Formula, System, Functional, Remark, "Passivation reaction energy at the midgap Fermi level of amorphous InGaZnO₄, chemical potential set by F₂ molecules (negative if exothermic) [eV]", ΔE of the reaction defect + HF → passivated defect + 1/2 H₂ at EF = midgap of amorphous InGaZnO₄ (ΔE < 0 exothermic) [eV]
defect complex of an oxygen vacancy and an added fluorine atom near the a-SiO₂/a-InGaZnO₄ heterointerface (model 2), 2.3 angstroms inside the InGaZnO₄ (amorphous) from interface 1, r2SCAN, one site in one model; the defect moves or rebonds away from this site; an unsure charge correction; a lower structure may be missing; not checked against measurements, -2.53, 0.29